compound, symmetry, functional, remark, top zone-centre optical mode [1/cm]
tetragonal CaMgTe2, No. 123, PET-OMat-S (machine-learned potential), without LO-TO splitting, 191